DFT results

compound & space group & system & method & remark & result \\
\hline
cubic V6AlAs & Pm-3, no. 200 & - & DFT-PBEsol & - & mean density of states in a window of roughly ±0.2 eV centred on E_F 1.464 states/eV per atom \\
trigonal CuInO2 & P3m1, no. 156 & (0001) in-plane biaxial strain of -2.25%, no out-of-plane cell relaxation & PBEsol+U & - & mean density of states in a window of roughly ±0.2 eV centred on E_F 0.369 states/eV per atom; average v_F 1.941 10⁵ m/s \\
monoclinic AlBSb2 & C2/m, no. 12 & - & r2SCAN+rVV10 & - & mean density of states in a window of roughly ±0.2 eV centred on E_F 0.253 states/eV per atom \\
cubic NbCo2 & Fd-3m, no. 227 & (111) plane strained biaxially by +0.5% & revPBE & - & mean density of states in a window of roughly ±0.2 eV centred on E_F 1.575 states/eV per atom \\
Sn3SiGe4 & P3m1 & - & revPBE & - & mean density of states in a window of roughly ±0.2 eV centred on E_F 0.174 states/eV per atom \\
cubic Au2Bi & Fd-3m, no. 227 & P = 1.5 GPa & TPSS & - & mean density of states in a window of roughly ±0.2 eV centred on E_F 0.223 states/eV per atom \\
tetragonal TiAgAl2 & P4/mmm, no. 123 & P = 4.5 GPa & DFT (LDA) & - & mean density of states in a window of roughly ±0.2 eV centred on E_F 0.465 states/eV per atom; average v_F 4.689 10⁵ m/s \\
tetragonal LiZn4PBi2 & P4/mmm, no. 123 & - & DFT-PBEsol & doubtful & mean density of states in a window of roughly ±0.2 eV centred on E_F 0.182 states/eV per atom \\
cubic LiIrAl2 & Fm-3m, no. 225 & - & rSCAN & - & mean density of states in a window of roughly ±0.2 eV centred on E_F 0.371 states/eV per atom; average v_F 8.138 10⁵ m/s \\
orthorhombic MoGeSi & Cmmm, no. 65 & ε_[001] = -1.2%, uniaxial & revPBE & - & mean density of states in a window of roughly ±0.2 eV centred on E_F 0.151 states/eV per atom \\
Ti2InN MAX phase & - & ε = -2.25% along [11-20], all other strain components zero & DFT-PBEsol & - & mean density of states in a window of roughly ±0.2 eV centred on E_F 0.503 states/eV per atom; strain energy E_s 6.308 meV/atom; uniaxial stress σ (positive in tension) -6.566 GPa \\
Pt4NiGe5 & P3m1 & - & DFT-PBE & - & mean density of states in a window of roughly ±0.2 eV centred on E_F 0.451 states/eV per atom \\
hexagonal MoP & P-6m2, no. 187 & - & WC & - & mean density of states in a window of roughly ±0.2 eV centred on E_F 0.389 states/eV per atom; average v_F 6.242 10⁵ m/s \\
rhombohedral Ta3MoO6 & R3, no. 146 & - & DFT-PBE & - & mean density of states in a window of roughly ±0.2 eV centred on E_F 0.534 states/eV per atom \\
tetragonal La2ZnVO6 & P4/mmm, no. 123 & in the unit cell of Nd2ZnVO6 & DFT-PBEsol & doubtful & mean density of states in a window of roughly ±0.2 eV centred on E_F 0.303 states/eV per atom \\
trigonal Ti2MoN3 & P-3m1, no. 164 & P = 10 GPa & DFT-PBE & - & mean density of states in a window of roughly ±0.2 eV centred on E_F 0.485 states/eV per atom \\
Ba2BiNbO6 & P4/mmm & at 12 GPa & DFT-PBE & doubtful & mean density of states in a window of roughly ±0.2 eV centred on E_F 0.140 states/eV per atom \\
tetragonal Fe2CoAl & P4/mmm, no. 123 & [110], [001] shear strain component = +3% & DFT-PBEsol & - & mean density of states in a window of roughly ±0.2 eV centred on E_F 0.934 states/eV per atom; average v_F 2.428 10⁵ m/s; spin polarisation of the electronic states near the Fermi level -59.83 %; maximum local spin moment 1.944 μ_B; strain energy E_s 4.345 meV/atom; shearing stress (τ) 4.111 GPa \\
CoV2RuO6 & R3 & +1% biaxial strain in the (0001) plane & DFT (LDA) & - & mean density of states in a window of roughly ±0.2 eV centred on E_F 0.584 states/eV per atom; spin polarisation of the electronic states near the Fermi level 93.75 %; maximum local spin moment 1.101 μ_B \\
hexagonal Cu2BiSb & P-6m2, no. 187 & (0001) plane strained biaxially by -3% & DFT-r2SCAN & - & mean density of states in a window of roughly ±0.2 eV centred on E_F 0.393 states/eV per atom; average v_F 8.499 10⁵ m/s \\
AuAlTeSe & P4/nmm & -1% biaxial strain in the (001) plane & rev-vdW-DF2 & - & mean density of states in a window of roughly ±0.2 eV centred on E_F 0.230 states/eV per atom; strain energy E_s 2.387 meV/atom; avg. in-plane stress (+ = tension) -1.523 GPa \\
monoclinic Bi3Ge & Cm, no. 8 & - & DFT-PBE & - & mean density of states in a window of roughly ±0.2 eV centred on E_F 0.550 states/eV per atom \\
SrCaCu2O4 & P4/mmm & - & DFT-PBE & - & mean density of states in a window of roughly ±0.2 eV centred on E_F 0.178 states/eV per atom \\
orthorhombic SnCoH3 & Cmcm, no. 63 & - & revPBE & - & mean density of states in a window of roughly ±0.2 eV centred on E_F 0.486 states/eV per atom \\